1. In3Ga8CmF36 [P321]: r2SCAN heat of formation -2.96 eV/atom
2. SnS$_{2}$ [No. 165]: r2SCAN+rVV10 heat of formation -0.51 eV/atom; vs measured: SnS2 (hexagonal, P-3m1): formation enthalpy -0.5307 eV/atom (298.15 K)
3. Cu$_{6}$Ge$_{5}$O$_{18}$C [No. 2]: r2SCAN+U heat of formation -1.34 eV/atom
4. Ba3PbZrO7 [I4mm]: HSE06 heat of formation -2.58 eV/atom
5. ordered AlSb$_{0.2}$As$_{0.8}$ [No. 82]: r2SCAN+rVV10 heat of formation -0.52 eV/atom
6. Ti$_{3}$Sc$_{4}$N$_{7}$ [No. 148]: r2SCAN heat of formation -2.08 eV/atom
7. Hf$_{3}$Ba$_{2}$O$_{8}$ [No. 12]: r2SCAN heat of formation -3.58 eV/atom
8. Zn2H2O [I-4m2]: r2SCAN heat of formation -0.55 eV/atom
9. Bi$_{5}$Se$_{8}$ [No. 166]: r2SCAN+rVV10 heat of formation -0.37 eV/atom
10. Ir$_{2}$SrO$_{6}$ [No. 162]: r2SCAN heat of formation -1.40 eV/atom
11. Nb$_{2}$Ti$_{7}$C$_{6}$Sb$_{2}$ [No. 12]: r2SCAN heat of formation -0.82 eV/atom
12. HgZn15Ga2Al2S16Cl12 [P2]: r2SCAN+rVV10 heat of formation -1.14 eV/atom
13. Co$_{2}$Mg$_{3}$ [No. 213]: r2SCAN heat of formation 0.10 eV/atom
14. V$_{4}$SrO$_{10}$ [No. 2]: r2SCAN+U heat of formation -2.61 eV/atom
15. cubic antiperovskite AuCa$_{3}$N: r2SCAN+rVV10 heat of formation -0.85 eV/atom
16. Ti$_{3}$In$_{2}$N$_{4}$ [No. 164]: LDA heat of formation -1.39 eV/atom